compound  system  method  remark  result
glassy SiO_x at x = 1.5 (Si44O66 structural model)  reaction Si-O + H2 → Si-H + H-O of one molecule with one Si-O bond, at one 1.66 Å bond picked for a low transition state, with the attacked Si bonded to 2 O and 2 Si, and the leaving O to 2 Si at an angle of 147° to the bond, with the molecule beside it, before it reacts  r2SCAN+rVV10  the glass is a bond-switching model  attacked-Si Bader charge 1.72 e; q_Bader(leaving O) -1.64 e; Bader effective charge of the attacking H atom from the molecule 0.01 e; partial charge (Bader) on the transferred H -0.01 e
SiO2 glass of ordinary density modelled by the bond-switching method  reaction Si-O + HCl → Si-Cl + H-O of one molecule with one Si-O bond, post-reaction structure for a 1.62 Å scissile bond chosen as representative, where the attacked silicon had 4 O ligands and the leaving oxygen bound 2 Si at 156° to the bond  r2SCAN+rVV10  the glass is a bond-switching model; the attacked bond doesn't fully break  attacked-Si Bader charge 3.22 e; q_Bader(leaving O) -1.55 e; Bader charge of the chlorine from the molecule -0.77 e; partial charge (Bader) on the transferred H 0.68 e
amorphous Na2Si2O5  reaction Si-O + HF → Si-F + H-O of one molecule with one Si-O bond, at one 1.57 Å bond picked for a low transition state, with the attacked Si bonded to 4 O, and the leaving O to 1 Si and 3 Na at angles of 94°, 99° and 127° to the bond, before the molecule comes  r2SCAN+rVV10  a learned potential made the glass  attacked-Si Bader charge 3.22 e; q_Bader(leaving O) -1.61 e
amorphous Si2N2O network  reaction Si-N + H2S → Si-SH + H-N of one molecule with one Si-N bond, pre-reaction complex at a typical Si–N bond (1.75 Å), Si coordinated by 1 O and 3 N, leaving N coordinated by 3 Si, angles to the bond 87° and 134°  r2SCAN+rVV10  a learned potential made the glass  attacked-Si Bader charge 3.13 e; q_Bader(leaving N) -2.26 e; Bader charge of the sulfur from the molecule 0.00 e; partial charge (Bader) on the transferred H 0.02 e